formula & symmetry & case & functional & remark & result \\
\hline
Rb4PtAs2 & R-3m & external pressure of 1.5 GPa & LDA & - & density of states within about 0.2 eV of the Fermi level 0.826 states/eV per atom \\
WV4 & I4/m & lattice fixed to that of WCr4 & r2SCAN & - & density of states within about 0.2 eV of the Fermi level 1.148 states/eV per atom \\
beta-ZrSi & Cmcm & - & SCAN & - & density of states within about 0.2 eV of the Fermi level 0.253 states/eV per atom; mean Fermi velocity 5.054 10⁵ m/s \\
CaLaAuCd & F-43m & - & HSEsol & - & density of states within about 0.2 eV of the Fermi level 0.550 states/eV per atom; mean Fermi velocity 5.085 10⁵ m/s \\
Nb2PtCo3 & R-3m & - & LDA & doubtful: the average over energy may be far from the value at the Fermi level itself, and can even change the other way & density of states within about 0.2 eV of the Fermi level 1.505 states/eV per atom \\
Nb2Se & P4/nmm & biaxially strained by -1% in the (001) plane & rev-vdW-DF2 & - & density of states within about 0.2 eV of the Fermi level 0.696 states/eV per atom \\
PdNi2Au2In & P3m1 & - & PBEsol & doubtful: the cells may differ in a second way, such as a distortion that only some of them made, so their differences needn't come from the stated change & density of states within about 0.2 eV of the Fermi level 0.664 states/eV per atom \\
Cs2TaI6 & P-3m1 & - & r2SCAN & - & density of states within about 0.2 eV of the Fermi level 1.030 states/eV per atom \\